DFT results

## a 6-atom Ru cluster on bare cubic TaN(100), distorted, lowest form found, unreacted with the surface
PBEsol results
remark: the same calculation in r2SCAN+rVV10 missed its lab check; a larger cell may hold a lower, longer shape; a soft, vacancy-free slab, unlike the real crystal
energy per atom relative to the bulk metal: 1.59 eV
binding energy per atom against free atoms (positive if bound): 6.17 eV
energy to split into adsorbed clusters of 4 and 2 atoms: 1.60 eV
energy to split into adsorbed clusters of 3 and 3 atoms: 1.39 eV

## the gas-phase dissociative ionization e⁻ + AlH2(OSiMe3) → AlH2 + OSiMe3⁺ (rearranged) + 2 e⁻
PBE0-D3(BJ)//ωB97X-D3(BJ) results
remark: not checked against measurements
thermochemical threshold energy at 0 K: 11.55 eV